Relaxed structures from a DFT study of the gas-phase ligand exchange Sc(C2H5)2Cl + Zn(C2H5)2 → Sc(C2H5)3 + Zn(C2H5)Cl

They can include metastable forms and fragments. Learned potentials proposed many of the starting structures.

A free molecule (4 C, 1 Cl, 10 H and 1 Sc atoms, singlet), relaxed in ωB97X-D3(BJ):
16
pbc="F F F"
Sc -0.522 0.578 0.31
C 0.528 0.803 -1.543
H 1.353 0.086 -1.691
H 0.817 1.782 -1.952
C -0.776 0.287 -2.164
H -0.66 -0.344 -3.059
H -1.357 -0.403 -1.48
H -1.474 1.103 -2.415
C -0.115 -1.276 1.303
H 0.367 -2.041 0.671
H -0.832 -1.761 1.981
C 0.927 -0.45 2.069
H 1.35 0.409 1.465
H 0.511 0.011 2.981
H 1.846 -0.986 2.354
Cl -1.962 2.202 1.173

The reactants' complex (8 C, 1 Cl, 20 H, 1 Sc and 1 Zn atoms, singlet), relaxed in ωB97X-D3(BJ):
31
pbc="F F F"
Sc 0.494 0.307 -0.912
C 1.773 0.059 -2.654
H 2.199 -0.892 -3.01
H 2.595 0.799 -2.619
C 0.647 0.557 -3.575
H 0.991 1.059 -4.495
H -0.025 -0.261 -3.886
H -0.004 1.325 -3.088
C 1.058 -0.591 1.058
H 1.307 -1.542 0.538
H 0.855 -0.883 2.099
C 2.268 0.352 1.021
H 2.473 0.808 0.021
H 2.125 1.201 1.703
H 3.217 -0.151 1.263
Cl -0.221 2.414 -0.117
Zn -1.103 0.04 1.126
C -1.577 -0.63 -0.894
H -1.789 0.097 -1.707
H -2.577 -0.873 -0.504
C -0.921 -1.902 -1.453
H 0.153 -1.79 -1.738
H -0.935 -2.709 -0.705
H -1.399 -2.274 -2.373
C -2.077 0.351 2.808
H -2.455 -0.606 3.21
H -2.975 0.96 2.601
C -1.204 1.052 3.86
H -0.311 0.455 4.116
H -1.742 1.239 4.807
H -0.839 2.028 3.498
